Simulation summary

Within r²SCAN, W2SiP [P4mm] is found to have a ρ × λ (worst axis) of 14.1 ×10⁻¹⁶ Ω m².
La6CoRu [R-3] was studied in r²SCAN, where its ρ × λ (worst axis) equals 29.5 ×10⁻¹⁶ Ω m².
Pd5Sn3 [Cmmm] was studied in r²SCAN, where its ρ × λ (worst axis) equals 17.8 ×10⁻¹⁶ Ω m².
Within r²SCAN, Gd3Cu4Sn4 [Immm] is found to have a ρ × λ (worst axis) of 49.1 ×10⁻¹⁶ Ω m².
SrLa3Ni8 [R3m] was studied in r²SCAN, where its ρ × λ (worst axis) equals 18.6 ×10⁻¹⁶ Ω m².
MgNi6Sn [P-6m2] was studied in r²SCAN, where its ρ × λ (worst axis) equals 28.0 ×10⁻¹⁶ Ω m².
Cu13Al3 [Amm2] was studied in r²SCAN, where its ρ × λ (worst axis) equals 9.64 ×10⁻¹⁶ Ω m².
CrRu6Al5 [Cmmm] was studied in r²SCAN, where its ρ × λ (worst axis) equals 15.1 ×10⁻¹⁶ Ω m².